Simulation summary

According to r2SCAN-D4/SMD//B3LYP-D4 with no outer waters, the aqueous conversion of [Pd(NH2OH)(OH)(H2O)2]⁺ (square planar, singlet, ligand bound by 1 amine N, protonated at O on N) to [Pd(NH2O)(H2O)2]⁺ (square planar, singlet, ligand bound by 1 O on N and 1 amine N) (balanced by liquid water; ligand, in any protonation state: hydroxylamine) (remark: not checked against measurements) has a standard Gibbs energy change at 25 °C of 3.6 kJ/mol.
At the r2SCAN-D4/SMD//B3LYP-D4 with no outer waters level, the aqueous conversion of [Zr(O2)(OH)2(H2O)2] (roughly trigonal prismatic, singlet, ligand bound by 2 O) to [Zr(HO2)(OH)3(H2O)2] (octahedral, singlet, ligand bound by 1 O, protonated at O) (balanced by liquid water; ligand, in any protonation state: peroxide) (remark: not checked against measurements) shows a standard Gibbs energy change at 25 °C of 17.6 kJ/mol.
At the ωB97M-V/SMD//B3LYP-D4 with no outer waters level, the aqueous conversion of [HfCl2(OH)3(H2O)]⁻ (octahedral, singlet) to [HfCl2(OH)3(H2O)2]⁻ (pentagonal bipyramidal, singlet) (balanced with H2O(l)) (remark: not checked against measurements) shows a standard Gibbs energy change at 25 °C of 33.4 kJ/mol.
According to LC-ωPBE-D3(BJ)/SMD//B3LYP-D4 with no outer waters, the aqueous conversion of [Ni(NH3)3(H2O)3]²⁺ (octahedral, triplet) to [Ni(NH3)3(H2O)2]²⁺ (square pyramidal, triplet) (balanced with H2O(l)) (remark: not checked against measurements) has a standard Gibbs energy change at 25 °C of 15.8 kJ/mol.
According to PBE0-D3(BJ)/SMD//B3LYP-D4 with no outer waters, the aqueous conversion of C6H8NO6⁻ (singlet, protonated at amine N and carboxyl O) to C6H8NO6⁻ (singlet, closed by a hydrogen bond from an acidic OH to another of its oxygens, protonated at amine N and carboxyl O) (ligand, in any protonation state: nitrilotriacetate) (remark: not checked against measurements) has a standard Gibbs energy change at 25 °C of -0.4 kJ/mol.
At the ωB97M-V/SMD//B3LYP-D4 with no outer waters level, the aqueous conversion of [CoF3(OH)(H2O)2]⁻ (octahedral, singlet) to [CoF3(OH)(H2O)]⁻ (trigonal bipyramidal, quintet) (balanced with H2O(l)) (remark: not checked against measurements; a species may have a lower form) shows a standard Gibbs energy change at 25 °C of -18.9 kJ/mol.
At the ωB97M-V/SMD//B3LYP-D4 with no outer waters level, the aqueous conversion of [WO(O2)3]²⁻ (roughly pentagonal bipyramidal, singlet, ligand bound by 6 O) to [WO(HO2)(O2)2(OH)]²⁻ (pentagonal bipyramidal, singlet, ligand bound by 5 O, protonated at O) (balanced by liquid water; ligand, in any protonation state: peroxide) (remark: not checked against measurements) shows a standard Gibbs energy change at 25 °C of 14.5 kJ/mol.
At the ωB97M-V/SMD//B3LYP-D4 with no outer waters level, the aqueous conversion of [Fe(NH3)2(H2O)4]²⁺ (octahedral, quintet) to [Fe(NH3)2(H2O)3]²⁺ (trigonal bipyramidal, quintet) (balanced by liquid water) (remark: not checked against measurements) shows a standard Gibbs energy change at 25 °C of 8.9 kJ/mol.
At the PBE0-D3(BJ)/SMD//B3LYP-D4 with no outer waters level, the aqueous conversion of [RuO2F2(H2O)] (trigonal bipyramidal, triplet) to [RuOF2(OH)2(H2O)] (octahedral, singlet) (balanced by liquid water) (remark: not checked against measurements) shows a standard Gibbs energy change at 25 °C of 32.7 kJ/mol.
At the r2SCAN-D4/SMD//B3LYP-D4 with no outer waters level, the aqueous conversion of [Al(C6H16NO3)(OH)(H2O)4]³⁺ (octahedral, singlet, ligand bound by 1 alcohol OH, protonated at alcohol O ×2, amine N and coordinated alcohol O) to [Al(C6H15NO3)(H2O)5]³⁺ (octahedral, singlet, ligand bound by 1 alcohol O, protonated at alcohol O ×2 and amine N) (balanced by liquid water; ligand, in any protonation state: triethanolamine) (remark: not checked against measurements) shows a standard Gibbs energy change at 25 °C of 19.2 kJ/mol.
According to ωB97M-V/SMD//B3LYP-D4 with no outer waters, the aqueous conversion of [Zn(C5H7O2)(OH)(H2O)3] (octahedral, singlet, ligand bound by 2 carbonyl O) to [Zn(C5H7O2)(OH)(H2O)2] (trigonal bipyramidal, singlet, ligand bound by 2 carbonyl O) (balanced by liquid water; ligand, in any protonation state: acetylacetonate) (remark: not checked against measurements) has a standard Gibbs energy change at 25 °C of -3.5 kJ/mol.
At the LC-ωPBE-D3(BJ)/SMD//B3LYP-D4 with no outer waters level, the aqueous conversion of [Co(HPO4)(H2O)5] (octahedral, quartet, ligand bound by 1 phosphoryl O, protonated at phosphoryl O) to [Co(HPO4)(H2O)4] (square pyramidal, quartet, ligand bound by 1 phosphoryl O, protonated at phosphoryl O) (balanced by liquid water; ligand, in any protonation state: phosphate) (remark: not checked against measurements; a structure keeps a stray imaginary mode) shows a standard Gibbs energy change at 25 °C of 12.7 kJ/mol.